Calculated properties

With ωB97X-D3(BJ), we obtain for the gas-phase abstraction Ru(acac)3 + CH3 → Ru(CH3C(O)CHC(CH2)O)(acac)2 + CH4 (acac: acetylacetonate) a reaction entropy at 298 K and 1 bar of -10.2 J/(mol K) and a zero-point contribution to the reaction enthalpy of 4.8 kJ/mol.
With optB88-vdW//rev-vdW-DF2, we obtain for the reaction Al(acac)Cl* → Al(acac)* + Cl* on Al-terminated Ni2Al3(10-11) (acac: acetylacetonate) (remark: the same calculation in rev-vdW-DF2 missed its lab check; the saddle has no imaginary mode on a rigid slab) an activation barrier from the adsorbed reactant of 0.66 eV.
With r²SCAN+rVV10//rev-vdW-DF2, we obtain for the reaction iPr-dad* → CH3CH(CH3)NCHCH* + CH3CH(CH3)N* on Al-terminated NiAl(100) (iPr-dad: 1,4-diisopropyl-1,4-diazabutadiene) (remark: not checked against measurements) a reaction energy (each species adsorbed separately) of -0.75 eV.
With optB86b-vdW on r²SCAN geometries, we obtain for Ru migration by the vacancy mechanism in OsAl (Pm-3m) (on Os's site, paired with a vacancy of Os) (remark: not checked against measurements; an upper bound; activation energies built on it missed their lab check) a migration barrier (in all three dimensions) of 2.78 eV and a top of the highest hop in which the guest moves (above the lowest guest-vacancy pair) of 2.38 eV.
Calculations on nitrogen incorporated on the oxygen sublattice next to strontium incorporated on the hafnium sublattice (N_{O}–Sr_{Hf}) in baddeleyite-type hafnium dioxide (in its lowest form at each charge) with r²SCAN (remark: not checked against measurements) yield a lowest principal value of the elastic dipole (positive if it expands the crystal) (charge +3, Fermi level at the valence band top) of 10.3 eV, a middle principal value of the elastic dipole (positive if it expands the crystal) (charge +3, Fermi level at the valence band top) of 21.6 eV and a highest principal value of the elastic dipole (positive if it expands the crystal) (charge +3, Fermi level at the valence band top) of 26.6 eV.
Calculations on the removal of one surface atom as H2O(g) on initially bare hexagonal La2O3(0001), after adsorbing 3.3 HBr per nm² (1.20 nm² cell) with r²SCAN+rVV10 (remark: not checked against measurements; a rebuilt layer, which a real surface needn't reach; an upper bound) yield a removal energy (at the easiest site found, with any ligands taken from the surface) of 2.76 eV.
Calculations on Ni on Ti's site in rutile TiO2 (P42/mnm) (net spin 2 μB at charge +2 and 1 μB at charge +1) with HISS (remark: the same atoms are lower as another defect; the spin is unsure; one charge is never the lowest (negative U); depends on the cell's size; such barriers missed their lab check, and real ones can be far lower) yield a Marcus capture barrier (electron capture at charge +2) of 0.79 eV.
Calculations on an added Br atom (bonded to 1 Si at 2.20 Å; 3.1 Å into the amorphous Si3N4 from the interface) at a Si dangling bond (backed by three N) with added Br (charge 0; 2.6 Å into the amorphous Si3N4 from the interface) in a stack of SiO2 with an underlying Si3N4 layer with r²SCAN ΔSCF on HSE06 geometries (remark: atoms' shifts narrowly missed their lab check; one small model of the interface) yield a core-level Br 3d5/2 binding energy (from the valence band maximum of amorphous Si3N4, calibrated to one measured line) of 68.89 eV.
Calculations on the reaction H2O* → OH* + H* on Mo(110) precovered with 3.6 PF3 per nm² (1.12 nm² cell) with RPBE//rev-vdW-DF2 (remark: not checked against measurements) yield a reaction energy (each species adsorbed separately) of -1.15 eV.
With PBE0-D3(BJ)//ωB97X-D3(BJ), we obtain for the gas-phase reaction In(CH3)2(OH) + H2O → In(CH3)(OH)2 + CH4 a reaction enthalpy at 298 K of -49.6 kJ/mol.
Calculations on Si–N bond cleavage in SiF3-NHBH2 (a cluster model of SiBN) by HF together with H3O⁺ in aqueous solution (3 further explicit waters, etchant at 1 mol/L, its parts already together, associative path) with PBE0-D3(BJ)/SMD//B3LYP-D4 (remark: this method missed its lab check; in ωB97M-V/SMD it lies below a neighboring minimum, so is no barrier from that side) yield a Gibbs energy of the third transition state relative to the separated reactants (Si-N breaks, 25 °C) of 19.7 kJ/mol.
Calculations on the insertion reaction WO2Cl2 + GeH2 → WO2(GeH2Cl)Cl in the gas phase with ωB97X-D3(BJ) yield a W-Cl distance (reacting bond in the first reactant) of 2.25 Å, a W-Cl Mayer bond order (reacting bond in the first reactant) of 1.09 and a Hirshfeld charge on the W in the first reactant of 0.78 e.
Calculations on the third intermediate in the aqueous cleavage of the Zr-O bond of Zr(OH)F2-OZr(OH)3 (a cluster model of ZrO2) by H2O2 (keeping its O-O bond) (3 further explicit waters, etchant at 1 mol/L, a path on which the metal first binds the new group; at this point: with the bond whole and a new group other than water on the metal) with B3LYP-D4/C-PCM yield a Zr-O distance (bond to the leaving group) of 2.178 Å.
Calculations on gaseous Mo(CO)5(SMe2)⁺ (doublet, cation of: pentacarbonyl(dimethyl sulfide)molybdenum) with ωB97X-D3(BJ) yield a largest C-Mo-S angle of 180 degrees.
With HSE06-D3(BJ)//r²SCAN+rVV10, we obtain for the etch step (*O)SiF2(CH3) + HF(g) + NH3(g) → *OH + NH3(g) + SiF3(CH3)(g) (HF breaking the last Si-O back bond, with NH3 as the proton's relay) on SiO2(101) surface in the α-cristobalite phase with a silanol number of 4.9 OH/nm² (single silanols) (1.63 nm² cell) (remark: r2SCAN+rVV10 missed its lab check on barriers; a barrierless path may exist; a higher saddle may lie on the way; a proton is already shared or passed in the adsorbed state; the saddle covers only a later part of the step) an activation barrier (from the adsorbed state) of 0.82 eV and an overall barrier (largest rise from any state to a later one, desorption included) of 1.80 eV.
Calculations on gaseous Ga(iPr)2 (name: diisopropylgallium) with binary-encounter-Bethe (BEB) theory on Hartree-Fock orbitals with an ωB97M-V threshold (remark: this method missed its lab check) yield a peak total electron-impact ionization cross section of 19.9 Å².
Calculations on the gas-phase ligand exchange GaH2(CH3) + BH3 → GaH3 + BH2CH3 with r²SCAN-D4//ωB97X-D3(BJ) (remark: not checked against measurements) yield a reaction enthalpy at 298 K of -26.0 kJ/mol.
With binary-encounter-Bethe (BEB) theory on G0W0 levels//ωB97X-D3(BJ), we obtain for gaseous GaCl2(NMe3) (name: dichloro(trimethylamine)gallium) (remark: this method missed its lab check) a peak total electron-impact ionization cross section of 21.2 Å².
With r²SCAN, we obtain for substitutional C on an O site with added H near the amorphous SiO2/amorphous InGaZnO4 interface (1.2 Å into the amorphous SiO2 from interface 1) (remark: one site in one model; one charge is only metastable; the same calculation in HSE06 missed its lab check) a transition level above valence band of amorphous InGaZnO4 (0/-1) of 1.66 eV.
With r²SCAN, we obtain for vacancy-mediated beryllium diffusion in molybdenum hemicarbide (#60) (on Mo's site, paired with a vacancy of Mo, axes a < c < b, rich limits set by the pure elements or spontaneous vacancies, ignoring other compounds) (remark: this method missed its lab check; diffusion in real samples may be far faster) an activation energy of diffusion with equilibrium vacancies (Mo-rich) of 4.65 eV and an activation energy of diffusion with equilibrium vacancies (C-rich) of 4.40 eV.
Calculations on an ordered monolayer of the carboxylic acid C11H5F17O2 (R-COOH → RCOO* + H*, R = 1H,1H,2H,2H-perfluorodecyl, H* on a surface anion) on uncoated GaN(10-10) substrate (2.43 molecules per nm², 2 per cell) with rev-vdW-DF2 yield a number of gauche bonds in the tails of 0 per cell, a mean number of bonds to the surface of 2 per molecule and a mean bond length from the molecule's O to the surface's Ga of 1.98 Å.
Calculations on a single W adatom on bare TaC(100) with transition-state theory on RPBE with r²SCAN+rVV10's prefactor (remark: the same calculation in r2SCAN+rVV10 missed its lab check on barriers) yield a rate per path of hopping in the easiest direction (25 °C) of 230000 s⁻¹, a rate per path of hopping in the easiest direction (100 °C) of 6.8e+06 s⁻¹, a rate per path of hopping in the easiest direction (250 °C) of 3.3e+08 s⁻¹ and a rate per path of hopping in the easiest direction (400 °C) of 2.9e+09 s⁻¹.
Calculations on fluorine incorporated on the oxygen sublattice next to an oxygen vacancy (F_{O}–V_{O}) in alpha-quartz germanium oxide (#152) (charge 0, spin 1/2, about C1 symmetry, nucleus: O with 2 Ge at 1.74 to 1.78 Å, 4.13 Å from the atom with the most spin) with r²SCAN on HSE06 geometries (remark: this charge is never the stable one; in a test radical the isotropic part was over 25% off the all-electron value) yield an isotropic ¹⁷O hyperfine coupling a of -59.7 MHz and an axial ¹⁷O hyperfine coupling b (A∥ = a + 2b) of -12.4 MHz.
Calculations on atomic H adsorbed on Si-terminated Mo3Si(110) precovered with 7.4 CH3 per nm² (1.35 nm² cell) with optB88-vdW//rev-vdW-DF2 (remark: the same calculation in rev-vdW-DF2 missed its lab check on clean surfaces; the layer rearranges into a lower form than its reference) yield a formation energy (against H2(g)) of -0.19 eV and a change in adsorption energy from the clean surface (positive if weaker) of -0.17 eV.